Simulation summary

KCuTe (space group P-6m2) by DFT-PBEsol -> calculated largest energy gap near the Fermi level 0.562 eV, calculated highest occupied to lowest unoccupied eigenvalue gap 0.562 eV
KHS (space group R3m) by HISS -> calculated direct band gap 4.887 eV
Sc₃Pd₂Al₃Si (space group P31m, #157), v_Sc (q = 0) defect, 54-atom simulation cell by DFT-r2SCAN -> mean radial displacement of the defect's first coordination shell (positive outward) -0.035 angstrom, maximum displacement of a host atom from its unrelaxed position 0.132 angstrom
Zr₂PdAl₃ (space group P6₃/mmc, #194) by GAM (remark: doubtful: it includes the strain energy of another functional's geometry) -> formation energy per atom -0.7 eV atom⁻¹